When NbC0.5 (alloy, orthorhombic) is measured, the band gap is 0 eV (a metal, no gap). GGA-PBEsol gives alpha-niobium subcarbide in Pnma a calculated band gap Eg of 0.00 eV.
GFN1-xTB (tight binding) predicts that monoclinic C₂GeSi in C2/m has a mean atomic volume of 11.7 Å³ per atom.
GGA-PBEsol gives tetragonal W₃MoO₁₂ in I4mm (under biaxial strain of -0.5% in the (001) plane) a mean atomic volume of 13.9 Å³ per atom.
r²SCAN gives tetragonal Ge₃HfSn₂O₉ in P4mm (constrained to the Ge₃HfTi₂O₉ lattice) a conduction-band effective mass of 0.43 m₀.
GGA-PBE gives trigonal Sc₂InN₃ in P3̄m1 (+1% strain applied along the [0001] axis) a calculated minimum direct band gap of 2.032 eV.
HSE06@PBE predicts that a two-dimensional structure of W₂MoS₅Se (+1% uniaxial strain along the shortest lattice vector, other dimensions fixed) has a calculated band gap Eg of 2.22 eV.
LDA gives NbMn in R-3m (+3% shear strain between [1-100] and [0001]) a D(E) averaged from about 0.2 eV below to about 0.2 eV above EF of 0.948 states/eV per atom, an average band velocity magnitude at EF of 4.730 10⁵ m/s, an E_strained − E_unstrained of 0.609 meV atom⁻¹ and a stress in shear of 0.468 GPa.
PW91 gives tetragonal HfVN₂ in P4/mmm a total magnetic moment per atom of 0.37 μB/atom.
PBE+U gives monoclinic NaVSe₂O₈ in C2/m a maximum site-projected spin moment of 1.870 μB.
AM05 predicts that hexagonal YZn₅ in P6/mmm has a D(E) averaged from about 0.2 eV below to about 0.2 eV above EF of 0.312 states/eV per atom.
GGA-PBEsol predicts that hexagonal Ta₂NbN₃ in P6̄ has a mean atomic volume of 11.2 Å³ per atom.
PBE+D4 predicts that perovskite potassium magnesium trifluoride (-1.5% strain applied along the [110] axis) has an E_strained − E_unstrained of 1.038 meV atom⁻¹ and a uniaxial normal stress (compression negative) of -1.671 GPa.
GGA-PBE predicts that fluorite-type PtSn₂ has a D(E) averaged from about 0.2 eV below to about 0.2 eV above EF of 0.361 states/eV per atom and an average band velocity magnitude at EF of 8.878 10⁵ m/s.
GGA-PBEsol gives Fe2PtPd in P4/mmm (spins alternating (001) planes) a D(E) averaged from about 0.4 eV below to about 0.4 eV above EF of 0.956 states/eV per atom, a maximum site-projected spin moment of 2.872 μB and an E − EFM (reference started ferromagnetic) of 29.43 meV per Fe atom.
r2SCAN+rVV10 gives trigonal Hf₂S₃Se in P3m1 a formation energy of -1.80 eV atom⁻¹.
rev-vdW-DF2 predicts that trigonal ScGeBi₃Te₇ in P3m1 has a mean atomic volume of 32.4 Å³ per atom.
LDA gives orthorhombic Fe₂CoNi in Pmmm (-0.5% strain applied along the [010] axis) a total magnetic moment per atom of 1.16 μB/atom.
optB88-vdW gives cubic Mg₃ZnO₄ in Pm3̄m a Hill shear modulus of 110.2 GPa, a Young's modulus E in the Hill approximation of 266.0 GPa, an E − E(R3̄m) of -6.18 meV atom⁻¹, a ν (Hill average) of 0.207 and a vL (polycrystal) of 8.328 km s⁻¹.
GGA-PBEsol predicts that MgCdS2 in R-3m (-1.5% biaxial strain in the (0001) plane) has a calculated band gap Eg of 1.20 eV.
rigid-ion Morse (force field) gives hexagonal octalithium stannate (Li₈SnO₆) in P6₃cm a second-order elastic constant C44 of 25.89 GPa, a ν (Hill average) of 0.403, a vL (polycrystal) of 6.641 km s⁻¹, a polycrystalline transverse sound velocity of 2.683 km s⁻¹ and a Debye temperature (elastic) of 418.4 K.
PBE+U predicts that tetragonal SrGdMn₂O₅ in I4/mmm has a total magnetic moment per atom of 0.22 μB/atom.
PBE+U predicts that cubic Mn₂Ni₂OF₆ in Fd3̄m has a maximum site-projected spin moment of 4.680 μB.
MS2 gives tetragonal SnSiC₂ in P4̄m2 (under biaxial strain of -1% in the (100) plane) a calculated minimum direct band gap of 2.174 eV.
MACE-MPA-0 (machine-learned potential) gives hexagonal TaVN₂ in P6̄ (remark: without LO-TO splitting) a highest-frequency Γ mode without LO–TO splitting of 498 cm⁻¹.